Crystal & Case & Functional & Remark & ¹³C Fermi contact term a [MHz] & Anisotropic ¹³C HFC A_aniso (A∥ = A_iso + 2A_aniso) [MHz] \\
\hline
β-SiC & Fe-on-Si substitution (Fe_Si), 3C polytype, charge +1, spin 1/2, about D2d symmetry, nucleus: C with 1 Fe at 1.89 Å and 3 Si at 1.91 to 1.92 Å, 1.89 Å from the atom with the most spin, mean of 4 alike & r2SCAN on HSE06 geometries & the ground state is unsure; may be spin-contaminated; in a test radical the isotropic part was over 25% off the all-electron value & -22.0 & -4.70 \\